{"compound": "Cu3BiS4", "space_group": "Pmn21", "method": "DFT-r2SCAN", "√⟨u²⟩ per Cartesian component for Bi at 298 K [Å]": 0.144, "√⟨u²⟩ per Cartesian component for Cu at 298 K [Å]": 0.135, "√⟨u²⟩ per Cartesian component for S at 298 K [Å]": 0.145}
{"compound": "BaGeSi3O9", "space_group": "P-6c2", "method": "DFT-r2SCAN", "√⟨u²⟩ per Cartesian component for Ba at 298 K [Å]": 0.100, "√⟨u²⟩ per Cartesian component for Ge at 298 K [Å]": 0.061, "√⟨u²⟩ per Cartesian component for Si at 298 K [Å]": 0.061, "√⟨u²⟩ per Cartesian component for O at 298 K [Å]": 0.088}
{"compound": "RhSb3S8", "space_group": "R-3m", "method": "r2SCAN+rVV10", "√⟨u²⟩ per Cartesian component for Rh at 298 K [Å]": 0.091, "√⟨u²⟩ per Cartesian component for Sb at 298 K [Å]": 0.105, "√⟨u²⟩ per Cartesian component for S at 298 K [Å]": 0.114}
{"compound": "TbAgTe2", "space_group": "P-421m", "method": "r2SCAN+rVV10", "√⟨u²⟩ per Cartesian component for Ag at 298 K [Å]": 0.159, "√⟨u²⟩ per Cartesian component for Tb at 298 K [Å]": 0.107, "√⟨u²⟩ per Cartesian component for Te at 298 K [Å]": 0.109}
{"compound": "Pd4Mn", "space_group": "I4/m", "method": "DFT-r2SCAN", "√⟨u²⟩ per Cartesian component for Mn at 298 K [Å]": 0.084, "√⟨u²⟩ per Cartesian component for Pd at 298 K [Å]": 0.076}
{"compound": "Cu2Tm2O5", "space_group": "Pna21", "method": "DFT-r2SCAN", "√⟨u²⟩ per Cartesian component for Tm at 298 K [Å]": 0.068, "√⟨u²⟩ per Cartesian component for Cu at 298 K [Å]": 0.079, "√⟨u²⟩ per Cartesian component for O at 298 K [Å]": 0.078}
{"compound": "rubidium chlorate (RbClO3)", "space_group": "R3m", "method": "DFT-r2SCAN", "√⟨u²⟩ per Cartesian component for Rb at 298 K [Å]": 0.157, "√⟨u²⟩ per Cartesian component for Cl at 298 K [Å]": 0.131, "√⟨u²⟩ per Cartesian component for O at 298 K [Å]": 0.171}
{"compound": "ZrTl2S3", "space_group": "P21/m", "method": "r2SCAN+rVV10", "√⟨u²⟩ per Cartesian component for Tl at 298 K [Å]": 0.155, "√⟨u²⟩ per Cartesian component for Zr at 298 K [Å]": 0.099, "√⟨u²⟩ per Cartesian component for S at 298 K [Å]": 0.108}
{"compound": "La7Pd3", "space_group": "P63mc", "method": "DFT-r2SCAN", "√⟨u²⟩ per Cartesian component for La at 298 K [Å]": 0.134, "√⟨u²⟩ per Cartesian component for Pd at 298 K [Å]": 0.139}
{"compound": "Ir2EuP2", "space_group": "P3221", "method": "DFT-r2SCAN", "√⟨u²⟩ per Cartesian component for Eu at 298 K [Å]": 0.084, "√⟨u²⟩ per Cartesian component for Ir at 298 K [Å]": 0.066, "√⟨u²⟩ per Cartesian component for P at 298 K [Å]": 0.070}
{"compound": "MgAg2F8", "space_group": "P21/c", "method": "DFT-r2SCAN", "√⟨u²⟩ per Cartesian component for Ag at 298 K [Å]": 0.103, "√⟨u²⟩ per Cartesian component for Mg at 298 K [Å]": 0.106, "√⟨u²⟩ per Cartesian component for F at 298 K [Å]": 0.137}
{"compound": "Sc2TeSe2", "space_group": "Immm", "method": "r2SCAN+rVV10", "√⟨u²⟩ per Cartesian component for Sc at 298 K [Å]": 0.096, "√⟨u²⟩ per Cartesian component for Te at 298 K [Å]": 0.137, "√⟨u²⟩ per Cartesian component for Se at 298 K [Å]": 0.092}
{"compound": "Ni9CuO10", "space_group": "P-1", "method": "r2SCAN+U", "√⟨u²⟩ per Cartesian component for Cu at 298 K [Å]": 0.065, "√⟨u²⟩ per Cartesian component for Ni at 298 K [Å]": 0.062, "√⟨u²⟩ per Cartesian component for O at 298 K [Å]": 0.072}
{"compound": "defect chalcopyrite zinc gallium telluride", "method": "r2SCAN+rVV10", "√⟨u²⟩ per Cartesian component for Zn at 298 K [Å]": 0.123, "√⟨u²⟩ per Cartesian component for Ga at 298 K [Å]": 0.112, "√⟨u²⟩ per Cartesian component for Te at 298 K [Å]": 0.108}
{"compound": "MgSrBaSb2", "space_group": "Cmc21", "method": "r2SCAN+rVV10", "√⟨u²⟩ per Cartesian component for Ba at 298 K [Å]": 0.130, "√⟨u²⟩ per Cartesian component for Sr at 298 K [Å]": 0.111, "√⟨u²⟩ per Cartesian component for Mg at 298 K [Å]": 0.116, "√⟨u²⟩ per Cartesian component for Sb at 298 K [Å]": 0.108}
{"compound": "Mn6Si2B", "space_group": "P-62m", "method": "DFT-r2SCAN", "√⟨u²⟩ per Cartesian component for Mn at 298 K [Å]": 0.065, "√⟨u²⟩ per Cartesian component for Si at 298 K [Å]": 0.070, "√⟨u²⟩ per Cartesian component for B at 298 K [Å]": 0.082}
{"compound": "Cr4InAuS8", "space_group": "F-43m", "method": "DFT-r2SCAN", "√⟨u²⟩ per Cartesian component for Au at 298 K [Å]": 0.128, "√⟨u²⟩ per Cartesian component for In at 298 K [Å]": 0.085, "√⟨u²⟩ per Cartesian component for Cr at 298 K [Å]": 0.077, "√⟨u²⟩ per Cartesian component for S at 298 K [Å]": 0.082}
{"compound": "ScCuBa2O4", "space_group": "P4/mmm", "method": "DFT-r2SCAN", "√⟨u²⟩ per Cartesian component for Ba at 298 K [Å]": 0.088, "√⟨u²⟩ per Cartesian component for Cu at 298 K [Å]": 0.094, "√⟨u²⟩ per Cartesian component for Sc at 298 K [Å]": 0.075, "√⟨u²⟩ per Cartesian component for O at 298 K [Å]": 0.104}
{"compound": "VCsOF3", "space_group": "Pbam", "method": "r2SCAN+U", "√⟨u²⟩ per Cartesian component for Cs at 298 K [Å]": 0.144, "√⟨u²⟩ per Cartesian component for V at 298 K [Å]": 0.099, "√⟨u²⟩ per Cartesian component for O at 298 K [Å]": 0.155, "√⟨u²⟩ per Cartesian component for F at 298 K [Å]": 0.139}
{"compound": "AgVAsO6", "space_group": "C2/c", "method": "DFT-r2SCAN", "√⟨u²⟩ per Cartesian component for Ag at 298 K [Å]": 0.081, "√⟨u²⟩ per Cartesian component for V at 298 K [Å]": 0.084, "√⟨u²⟩ per Cartesian component for As at 298 K [Å]": 0.073, "√⟨u²⟩ per Cartesian component for O at 298 K [Å]": 0.084}
{"compound": "Ta6Ni16Si7", "space_group": "Fm-3m", "method": "DFT-r2SCAN", "√⟨u²⟩ per Cartesian component for Ta at 298 K [Å]": 0.059, "√⟨u²⟩ per Cartesian component for Ni at 298 K [Å]": 0.062, "√⟨u²⟩ per Cartesian component for Si at 298 K [Å]": 0.062}
{"compound": "HgCu2GeTeS3", "space_group": "Cm", "method": "DFT-r2SCAN", "√⟨u²⟩ per Cartesian component for Cu at 298 K [Å]": 0.134, "√⟨u²⟩ per Cartesian component for Hg at 298 K [Å]": 0.153, "√⟨u²⟩ per Cartesian component for Ge at 298 K [Å]": 0.094, "√⟨u²⟩ per Cartesian component for Te at 298 K [Å]": 0.104, "√⟨u²⟩ per Cartesian component for S at 298 K [Å]": 0.104}
{"compound": "kullerudite (nickel diselenide)", "method": "DFT-r2SCAN", "√⟨u²⟩ per Cartesian component for Ni at 298 K [Å]": 0.086, "√⟨u²⟩ per Cartesian component for Se at 298 K [Å]": 0.079}
{"compound": "zinc orthosilicate-III", "space_group": "Pnma", "method": "DFT-r2SCAN", "√⟨u²⟩ per Cartesian component for Zn at 298 K [Å]": 0.086, "√⟨u²⟩ per Cartesian component for Si at 298 K [Å]": 0.073, "√⟨u²⟩ per Cartesian component for O at 298 K [Å]": 0.091}
{"compound": "RhInF6", "space_group": "R-3", "method": "DFT-r2SCAN", "√⟨u²⟩ per Cartesian component for In at 298 K [Å]": 0.083, "√⟨u²⟩ per Cartesian component for Rh at 298 K [Å]": 0.075, "√⟨u²⟩ per Cartesian component for F at 298 K [Å]": 0.112}
{"compound": "rock-salt strontium monoselenide", "method": "r2SCAN+rVV10", "√⟨u²⟩ per Cartesian component for Sr at 298 K [Å]": 0.097, "√⟨u²⟩ per Cartesian component for Se at 298 K [Å]": 0.096}
{"compound": "NbCu2AgSe4", "space_group": "P-42m", "method": "r2SCAN+rVV10", "√⟨u²⟩ per Cartesian component for Ag at 298 K [Å]": 0.149, "√⟨u²⟩ per Cartesian component for Cu at 298 K [Å]": 0.126, "√⟨u²⟩ per Cartesian component for Nb at 298 K [Å]": 0.088, "√⟨u²⟩ per Cartesian component for Se at 298 K [Å]": 0.112}
{"compound": "AgBa2As", "space_group": "Fm-3m", "method": "r2SCAN+rVV10", "√⟨u²⟩ per Cartesian component for Ba at 298 K [Å]": 0.125, "√⟨u²⟩ per Cartesian component for Ag at 298 K [Å]": 0.158, "√⟨u²⟩ per Cartesian component for As at 298 K [Å]": 0.116}
{"compound": "Y3SbO7", "space_group": "P-1", "method": "DFT-r2SCAN", "√⟨u²⟩ per Cartesian component for Y at 298 K [Å]": 0.065, "√⟨u²⟩ per Cartesian component for Sb at 298 K [Å]": 0.052, "√⟨u²⟩ per Cartesian component for O at 298 K [Å]": 0.079}
{"compound": "PtZnSbO6", "space_group": "P-31c", "method": "DFT-r2SCAN", "√⟨u²⟩ per Cartesian component for Zn at 298 K [Å]": 0.088, "√⟨u²⟩ per Cartesian component for Pt at 298 K [Å]": 0.057, "√⟨u²⟩ per Cartesian component for Sb at 298 K [Å]": 0.064, "√⟨u²⟩ per Cartesian component for O at 298 K [Å]": 0.078}
{"compound": "Al4Zr2C5", "space_group": "R-3m", "method": "DFT-r2SCAN", "√⟨u²⟩ per Cartesian component for Zr at 298 K [Å]": 0.053, "√⟨u²⟩ per Cartesian component for Al at 298 K [Å]": 0.062, "√⟨u²⟩ per Cartesian component for C at 298 K [Å]": 0.061}
{"compound": "B20 nickel monosilicide", "method": "DFT-r2SCAN", "√⟨u²⟩ per Cartesian component for Ni at 298 K [Å]": 0.080, "√⟨u²⟩ per Cartesian component for Si at 298 K [Å]": 0.075}